Calculated properties

formula	symmetry	system	theory	remark	result
Re_3 cluster on the clean TaC(100) surface	-	unreacted on the surface	DFT (PBEsol)	the same calculation in r2SCAN+rVV10 missed its lab check	energy of the heaped or upright form less the flat-lying form 2.82 eV
rhombohedral TiBaO3	No. 160	nitrogen in an interstitial position	HSE06 hybrid DFT	a lower state may be missing; the host's gap is unsure; this method missed its lab check	transition level above valence band (+3/+2) 1.58 eV; transition level below conduction band (+3/+2) 2.58 eV; transition level above valence band (+2/0) 2.06 eV; transition level below conduction band (+2/0) 2.10 eV; transition level above valence band (0/-1) 2.77 eV; transition level below conduction band (0/-1) 1.39 eV
diamond cubic Si	-	platinum at a substitutional site next to fluorine in an interstitial position, spin magnetic moments of 1 and 0 μB in charge states 0 and -1, respectively, metastable in charge state 0	DD-r2SCAN + one-dimensional multiphonon theory with HSE06 coupling	from an extrapolated curve; other routes probably dominate; such values missed their lab check badly, and real capture can be far faster	direct multiphonon capture cross-section at 300 K (electron capture at charge 0) 1.6e-21 cm²; direct multiphonon capture cross-section at 300 K (hole capture at charge -1) 2.2e-18 cm²
monoclinic Ga2O3	-	tungsten atom occupying a gallium lattice site, defect charge 0, S = 3/2, Ga position (6 × O, d_avg = 2.00 Å), ~Cs point symmetry	PBEsol on HSE06 geometries	-	net spin on all the Ga atoms 0.25 electrons; net spin on all the O atoms 0.78 electrons; net spin on all the W atoms 1.98 electrons
cubic BN (F-43m) with Ge on 3.12% of the B sites (2.7×10²¹ cm⁻³)	-	periodic array of neutral dopants, at the undoped r2SCAN lattice, no spin-orbit coupling	r2SCAN meta-GGA	the same calculation in HSE06 missed its lab check	optical effective mass (undoped host with as many electrons in rigid bands) 0.442 m_e; unscreened plasma energy (undoped host with as many electrons in rigid bands) 2.88 eV
a-Si3N4 surface at coverages of 4.3 nm⁻² for NH2 and 4.3 nm⁻² for NH	-	etch step (*N)SiF3 + HF(g) → *NH + SiF4(g) (HF breaking the last Si-N back bond; once the site has reacted with 2 HF; the site also has a dative bond to *NH2), attack on the 1.73 Å bond of Si, initially 1.61, 1.61 and 1.63 Å from its three F neighbours and 1.73 and 2.15 Å from its two N neighbours, 1.16 nm² slab cell	HSE06-D3(BJ)//r2SCAN+rVV10	r2SCAN+rVV10 missed its lab check on barriers; a barrierless path may exist; its edge-sharing tetrahedra may be unusually reactive; one patch of a glass that a learned potential made; one site of one small amorphous model; the saddle covers only part of the step; the surface is metastable, as it has a lower form	activation barrier (from the adsorbed state) 1.46 eV; transition-state energy (relative to the separated reactants) 0.62 eV; reverse barrier (from an intermediate) 1.76 eV
Ga-Zn-O in the amorphous phase (Ga:Zn at. ratio 5:1)	-	Ga atom (bonded to 4 O; 3.77 Å from the defect) at interstitial H (charge +1; as a hydroxyl; nearest metals Ga at 2.4 Å, Ga at 2.5 Å, Ga at 2.7 Å, Ga at 3.1 Å and Ga at 3.4 Å)	r2SCAN meta-GGA	such values missed their lab check; a learned potential made the glass; includes a lasting rearrangement of the glass	quadrupole coupling C_Q of ⁷¹Ga 13.4 MHz; field-gradient asymmetry η 0.14
NbSi2	P6222	In migration by the vacancy mechanism, on Si's site, paired with a vacancy of Si	RPBE on r2SCAN geometries	the same calculation in r2SCAN missed its lab check	activation energy of diffusion at a fixed vacancy concentration 0.63 eV
aqueous oxidation of the Si-As bond of SiH2(OH)-AsH2 (a cluster model of arsenic-doped silicon) by H2O2 with HCl	-	+3 explicit H2O, [etchant] = 1 mol/L, preassociated, alternative to the lowest path, stepwise oxidation	ωB97M-V/SMD//B3LYP-D4	this method missed its lab check	Gibbs energy barrier at 25 °C (largest rise from the reactants or any minimum reached first) 90.6 kJ/mol
amorphous In-Ga-Zn oxide (In:Ga:Zn = 2:1:3)	-	H atom (neighbours In at 1.79 Å (which has 5 O); nearest O at 2.84 and 2.88 Å) at an O vacancy holding one H (charge -1; as H on metal; the missing O was bonded to 3 In; nearest metals In at 2.1 Å, In at 2.6 Å, In at 2.6 Å, Ga at 2.6 Å and Ga at 3.1 Å)	LAK on r2SCAN geometries	such values missed their lab check, which had only other elements; a learned potential made the glass; the structure isn't a minimum in HSE06; it may ionize in a larger cell; metals trap two of the electrons, and in HSE06 such forms are almost never as stable as charge +1	quadrupole coupling C_Q of ²H 0.053 MHz; field-gradient asymmetry η 0.01
SiC	No. 186	Si-site N at the Si-core Frank partial dislocation of vacancy character, 4H polytype, b = 1/4[0001], line direction ⟨11-20⟩, fault plane (0001), lowest-energy core found, one defect every 12.3 Å along the line	r2SCAN meta-GGA	not checked against measurements	transition level above the bulk valence band (+1/0, at the core) 1.23 eV; transition level above the bulk valence band (+1/0, in the bulk) 1.33 eV; transition level above the bulk valence band (0/-1, in the bulk) 1.83 eV
H3PO4-promoted aqueous-phase hydrolysis of the Si-O linkage in the SiF3-OSi(OSiH3)3 cluster representing SiO2	-	3 extra explicit H2O, [etchant] = 1 M, associative pathway	PBE0-D3(BJ)/SMD//B3LYP-D4	this method missed its lab check	Gibbs energy barrier at 25 °C (largest rise from the reactants or any minimum reached first) 34.2 kJ/mol; log10 of the Eyring rate per bond in s⁻¹ (25 °C, 1 mol/L of etchant) 6.8